Computed values

According to r2SCAN, tetragonal Hg₅SSe₄ (I4̄m2) (remark: doubtful: two programs disagree under PBEsol) has a lattice constant c of 30.49 Å.
At the HSE06+D3 level, HOF (P212121) (at 4 GPa) (remark: doubtful: two programs disagree under rVV10) shows a lattice constant c of 5.499 Å and a change in volume of -17.75 %.
According to rVV10, trigonal InPbCrF₆ (P3) (remark: doubtful) has a lattice constant c of 4.665 Å and a mean distance from the Pb site to its 3 nearest neighbours of 2.496 Å.
At the r2SCAN level, tetragonal CsRbZnTe (I4̄m2) (remark: doubtful: two programs disagree under PBEsol) shows a lattice constant c of 8.811 Å.